Calculated properties

CuPt-ordered AlAs2Ga (under 1 GPa) was studied in DD-RSH-CAM, where its theoretical minimum vertical band gap equals 1.855 eV.